Within r²SCAN, monoclinic C5 Ta6 in C2/m is found to have a shortest C–X distance (X in the first shell) of 2.129 Å and a maximum first-shell bond length around carbon of 2.253 Å.
Within HSE, monoclinic C3 N6 Y2 in C2/m is found to have a shortest C–X distance (X in the first shell) of 1.203 Å and a maximum first-shell bond length around carbon of 1.237 Å.
Within r²SCAN, Ge5C3 in Cm is found to have a shortest C–X distance (X in the first shell) of 1.568 Å and a maximum first-shell bond length around carbon of 1.571 Å.
Within r²SCAN, monoclinic C1 Sn7 in Pm is found to have a shortest C–X distance (X in the first shell) of 2.223 Å and a maximum first-shell bond length around carbon of 2.430 Å.